At the RPBE//rev-vdW-DF2 level, the reaction Ir(hfac)(CO)2* + H* → Ir(CO)2* + Hhfac* on Ir(111) (Hhfac: hexafluoroacetylacetone (enol), hfac: hexafluoroacetylacetonate) (remark: the saddle is only one stage's, and another may be higher; DFT didn't follow the whole path) shows an activation barrier with respect to the separately adsorbed reactants of 1.14 eV.
According to RPBE//rev-vdW-DF2, the reaction CH3CH2OH* + O* → CH3CH2O* + OH* on the Ru(0001) surface has an activation barrier with respect to the separately adsorbed reactants of 0.57 eV.
According to optB88-vdW//rev-vdW-DF2, the Langmuir–Hinshelwood reaction between Al(N(CH3)2)2* and IrCl(CO)3* yielding Al(N(CH3)2)2Cl* and Ir(CO)3* on the Al/Ir-terminated IrAl(110) slab (remark: the same calculation in rev-vdW-DF2 missed its lab check; a lower path, on which other bonds change too, may exist; only an estimate, as no saddle converged) has an activation barrier with respect to the separately adsorbed reactants of 0.39 eV.
According to rev-vdW-DF2, Ti(C5H5)Cl3(ad) + Al(CH3)2(ad) → Ti(C5H5)Cl2(ad) + Al(CH3)2Cl(ad) on γ-TiAl(110) (Al-terminated) (remark: this method missed its lab check; only an estimate, as no saddle converged; the top lies below the separated reactants or products) has an activation barrier with respect to the separately adsorbed reactants of -0.03 eV.
According to r2SCAN+rVV10//rev-vdW-DF2, ScCp2Cl dechlorination (ScCp2Cl* + AlI2* → ScCp2* + AlClI2*) over Al/Sc-terminated Al3Sc(111) (remark: the same calculation in rev-vdW-DF2 missed its lab check) has an activation barrier with respect to the separately adsorbed reactants of 0.34 eV.
At the r2SCAN+rVV10//rev-vdW-DF2 level, the surface step RuCl2* + H* ⟶ RuCl* + HCl* on RuSi(110) with the CsCl structure and mixed Ru/Si termination (remark: the same calculation in rev-vdW-DF2 missed its lab check) shows an activation barrier with respect to the separately adsorbed reactants of 1.57 eV.
At the rev-vdW-DF2 level, the reaction C2H5* + O* → C2H4* + OH* on the Mo(111) surface (remark: this method missed its lab check) shows an activation barrier with respect to the separately adsorbed reactants of 0.96 eV.
According to optB88-vdW//rev-vdW-DF2, the reaction RhCl(CO)2* + Si* → Rh(CO)2* + SiCl* on the Rh(211) surface (remark: the same calculation in rev-vdW-DF2 missed its lab check; the barrier may be too low, as DFT didn't follow the whole path; a much lower path may exist) has an activation barrier with respect to the separately adsorbed reactants of 1.45 eV.
At the optB88-vdW//rev-vdW-DF2 level, the reaction RhF* + H* → Rh* + HF* on Si-terminated MnP-type RhSi(011) (axes b < a < c) (remark: the same calculation in rev-vdW-DF2 missed its lab check; a bond is so stretched that an adsorbate may be little more than its pieces; the saddle is only one stage's, and another may be higher; the barrier may be far too high, as the path may not begin at the reactant's lowest pose; the path may not begin at the reactant's pose; DFT didn't follow the whole path) shows an activation barrier with respect to the separately adsorbed reactants of 1.11 eV.
According to r2SCAN+rVV10//rev-vdW-DF2, the reaction CH2CHCH2O* + O* → CHCHCH2O* + OH* on the Co(0001) surface (remark: the same calculation in rev-vdW-DF2 missed its lab check) has an activation barrier with respect to the separately adsorbed reactants of 1.11 eV.
At the r2SCAN+rVV10//rev-vdW-DF2 level, the surface step WO(OH)* + H* ⟶ WO* + H2O* on tetragonal WSi2(112) terminated by Si (remark: the same calculation in rev-vdW-DF2 missed its lab check; the saddle is only one stage's, and another may be higher; DFT didn't follow the whole path) shows an activation barrier with respect to the separately adsorbed reactants of 1.94 eV.
At the RPBE//rev-vdW-DF2 level, the reaction Si3H8* + I* → SiH3SiH2SiH2* + HI* on Sc/Si-terminated ScSi(010) (axes c < a < b) (remark: the program warned about an electronic state; only an estimate, as no saddle converged) shows an activation barrier with respect to the separately adsorbed reactants of 2.55 eV.
According to optB88-vdW//rev-vdW-DF2, the reaction SiI* + H* → HI* + Si* on Si-terminated Mo3Si(110) (remark: the same calculation in rev-vdW-DF2 missed its lab check; the path may rise further; only an estimate, as no saddle converged) has an activation barrier with respect to the separately adsorbed reactants of 1.32 eV.
At the optB88-vdW//rev-vdW-DF2 level, the reaction SiCl* + H* → HCl* + Si* on Mo/Si-terminated tetragonal MoSi2(110) (remark: the same calculation in rev-vdW-DF2 missed its lab check; only an estimate, as no saddle converged) shows an activation barrier with respect to the separately adsorbed reactants of 1.18 eV.
At the r2SCAN+rVV10//rev-vdW-DF2 level, the step SiCl* + H* → HCl* + Si* on the (111) facet of Cu (remark: the same calculation in rev-vdW-DF2 missed its lab check; only an estimate, as no saddle converged) shows an activation barrier with respect to the separately adsorbed reactants of 1.70 eV.
According to rev-vdW-DF2, Ti(NH)Br2* + H* -> Ti(NH)Br* + HBr* on N/Ti-terminated TiN (100) (remark: this method missed its lab check; freeing the products takes more than this barrier; only an estimate, as no saddle converged; a reactant or product has no intact minimum) has an activation barrier with respect to the separately adsorbed reactants of 2.31 eV.